According to PBEsol, bicrystal of bcc Mo with interstitial O at the asymmetric Σ33 33.6° boundary (-2 -13 5)∥(-3 -3 2) (rank 1 among 90 sites, lowest MLIP energy first, solute density 0.72 nm⁻²) (remark: not checked against measurements) has a segregation energy from its most stable site in bulk Mo (negative if bound) of -2.51 eV.